diamond cubic Si, substitutional indium dopant next to a substitutional indium dopant (InSi–InSi), charge -1, spin 1/2, about D3d symmetry, nucleus: Si with 4 Si at 2.34 to 2.37 Å, 3.71 Å from the atom with the most spin, mean of 6 alike
functional: PBEsol on HSE06 geometries
remark: the isotropic part lacks core polarization
A_iso(²⁹Si): -14.3 MHz
anisotropic HF interaction constant b for ²⁹Si (defined by A∥ = a + 2b): -2.57 MHz